PET-OMat-S (machine-learned potential) gives intermetallic Ta$_2$V$_2$CrRh (P$\bar{1}$, #2) an E$_f$ of -0.14 eV per atom.